Calculated properties

Calculations on Tc substituting for Hf in monoclinic hafnium(IV) oxide in P2₁/c (charge 0, spin 3/2, about C1 symmetry, nucleus: O with 1 Tc at 1.97 Å and 2 Hf at 2.08 to 2.09 Å, 1.97 Å from the atom with the most spin) with DD-PBE0 on HSE06 geometries yield an isotropic ¹⁷O hyperfine coupling a of -1.10 MHz, an axial ¹⁷O hyperfine coupling b (A∥ = a + 2b) of 2.93 MHz, a quadrupole coupling eQVzz/h of ¹⁷O of -3.15 MHz and a net spin on the atom (in its Voronoi cell) of 0.074 electrons. Calculations on the C_O–Ge_Zr pair in monoclinic zirconium(IV) oxide (charge +1, spin 1/2, on the O site with 4 Zr at a mean 2.21 Å, about C1 symmetry, nucleus: O with 3 Zr at 2.01 to 2.16 Å, 3.11 Å from the atom with the most spin) with HSE06 hybrid DFT (remark: this charge is never the stable one) yield an isotropic ¹⁷O hyperfine coupling a of -3.67 MHz, an axial ¹⁷O hyperfine coupling b (A∥ = a + 2b) of -2.25 MHz, a net spin on the atom (in its Voronoi cell) of 0.016 electrons and a net p spin on the atom (in its PAW sphere) of 0.010 electrons. With HSE06 hybrid DFT, we obtain for the F_O–W_Hf pair in ordered Hf0.5Zr0.5O2 in Pc, #7 (polar orthorhombic phase, Hf and Zr in alternate (001) planes, charge -1, spin 1, on the O site with 2 Hf and 1 Zr at a mean 2.11 Å, about C1 symmetry, nucleus: O with 2 Zr at 1.99 to 2.10 Å and 1 W at 2.06 Å, 2.06 Å from the atom with the most spin) an isotropic ¹⁷O hyperfine coupling a of -1.27 MHz, an axial ¹⁷O hyperfine coupling b (A∥ = a + 2b) of -3.17 MHz, a net spin on the atom (in its Voronoi cell) of 0.092 electrons and a net p spin on the atom (in its PAW sphere) of 0.030 electrons. With DD-PBE0 on HSE06 geometries, we obtain for the Ge_Al–Mg_Al pair in alpha-aluminum(III) oxide in R-3c, #167 (charge -1, spin 1/2, about C3 symmetry, nucleus: O with 3 Al at 1.82 to 1.94 Å and 1 Ge at 2.04 Å, 2.04 Å from the atom with the most spin, mean of 3 alike) (remark: this charge is never the stable one) an isotropic ¹⁷O hyperfine coupling a of -138 MHz, an axial ¹⁷O hyperfine coupling b (A∥ = a + 2b) of -19.9 MHz, a quadrupole coupling eQVzz/h of ¹⁷O of 2.44 MHz and a net spin on the atom (in its Voronoi cell) of 0.121 electrons.